Calculated properties

## extra Y atom in phosphosilicate glass with one P to eight Si, charge +2 e, most stable site in each amorphous cell, cell-averaged
r²SCAN results
remark: this method missed its lab check; the glass is a bond-switching model; charge or spin leaves the guest in some cells; an electronic state is unsure
separation of the yttrium atom from its closest neighbor: 2.09 Å